At the PET-OMat-S (machine-learned potential) level, CaSiGe (No. 156) shows an energy relative to the composition-weighted average of CaGe$_{2}$ and CaSi$_{2}$ in their P-3m1 forms of 17.44 meV/atom.